Simulation summary

Q: What does r2SCAN+rVV10 give for MnSbO$_{4}$ [Cmmm]?
A: The crystal density is 5.95 g/cm³, the ΔE vs. competing phases is -14 meV/atom and the cohesion energy is 4.79 eV/atom.